Task: estimate the DFT (r2SCAN) result for tetragonal AlSb2Zr5 [I4/mcm].
Answer: formation energy -0.76 eV/atom

Task: estimate the DFT (r2SCAN) result for NaPuO3 [Pnma].
Answer: formation energy -2.73 eV/atom

Q: What does DFT (r2SCAN) give for tetragonal CaSn9Y2 [P4/mmm]?
A: The formation energy is -0.39 eV/atom.

Q: What does r²SCAN+rVV10 give for monoclinic P3Sr2U [C2/m]?
A: The formation energy is -1.32 eV/atom.

Q: What does DFT (r2SCAN) give for orthorhombic AgAuBaGa2 [Imm2]?
A: The formation energy is -0.49 eV/atom.

Q: What does r²SCAN+rVV10 give for triclinic zinc hexathiohypodiphosphate (Zn2P2S6) [P-1]?
A: The formation energy is -0.53 eV/atom.

Task: estimate the DFT (r2SCAN) result for orthorhombic In3Mg2Pt4 [Cmce].
Answer: formation energy -0.59 eV/atom

Q: What does r²SCAN+U give for cubic K2NpO6Ta [Fm-3m]?
A: The formation energy is -2.96 eV/atom.

Q: What does DFT (r2SCAN) give for monoclinic Hf3Mn8Sc [Cm]?
A: The formation energy is -0.14 eV/atom.

Task: estimate the DFT (r2SCAN) result for orthorhombic AgCa3Rh [Fmmm].
Answer: formation energy -0.31 eV/atom

Q: What does DFT (r2SCAN) give for BaMgCdF6 [Imma]?
A: The formation energy is -3.46 eV/atom.

Task: estimate the r²SCAN+rVV10 result for PtGa2I6Cl2 [C2/m].
Answer: formation energy -0.63 eV/atom

Q: What does r²SCAN+U give for Ni5CrO4(BO3)2 [Pmc21]?
A: The formation energy is -1.81 eV/atom.

Q: What does r²SCAN+rVV10 give for tetragonal ordered Hg0.8Cd0.2Se [I-4m2]?
A: The formation energy is -0.33 eV/atom.

Task: estimate the DFT (r2SCAN) result for monoclinic SrBr2·2H2O [C2/c].
Answer: formation energy -1.53 eV/atom
As measured, SrBr2(H2O)2 (phase not stated) has a formation enthalpy of -1330 kJ/mol (single crystal).

Task: estimate the DFT (r2SCAN) result for hexagonal TiZn15 [P-6m2].
Answer: formation energy -0.03 eV/atom